Computed values

[HSE06] monoclinic hafnium dioxide, Hf-site Si neighboring a H interstitial defect (Si_{Hf}–Hᵢ), ground-state structure at each charge state q (remark: not checked against measurements): change in charged-state formation energy at EF = VBM, q = -1, hydrostatic ΔV/V = -1.5% = 181 meV, change in charged-state formation energy at EF = VBM, q = -1, hydrostatic ΔV/V = +1.5% = -159 meV, E_form(ε_biax = -2%) − E_form(ε_biax = 0), (001) plane, q = -1, EF = EV = 191 meV, E_form(ε_biax = +2%) − E_form(ε_biax = 0), (001) plane, q = -1, EF = EV = -258 meV, strain-induced shift in formation energy for charge state q = -1 with EF at the valence band maximum, uniaxial stress along [100], ε = -1% = 103 meV, strain-induced shift in formation energy for charge state q = -1 with EF at the valence band maximum, uniaxial stress along [100], ε = +1% = -107 meV